Computed values

Crystal; Symmetry; System; Theory; Remark; Result
beta-AgAlO2 (100); -; thickness t = 8.0 Å; r2SCAN; -; CBM depth below vacuum 4.36 eV
MgGa12; Im-3, cubic; -; HSE06; doubtful: it includes the strain energy of another functional's geometry; formation energy per atom 0.03 eV/atom